DFT results

SiO₂ in C222₁, B atom occupying a Si lattice site (B(Si)), in the growth that favours it most by r²SCAN with HSE06 band edges (remark: further charges may be stable) → defect formation energy at the valence band maximum (q = 0) 1.55 eV, defect formation energy at the valence band maximum (q = -1) 4.66 eV
β-La2WO6 in P212121, (100) surface, ending in half a plane of La4O2 over 4 O, from the bulk band edges by DFT-HSE06 → E_vac − E_CBM 1.65 eV